Compound; Symmetry; Theory; Result
BaFe4Ti2O11; C2/c; r2SCAN+U; magnetization M 0.00 μ_B/atom
As2O5; P212121; r2SCAN shifted to the HSE06 gap; "refractive index along the a axis at 589 nm 1.83; RI at 589 nm (along b) 1.85; index of refraction along c at a wavelength of 589 nm 1.83"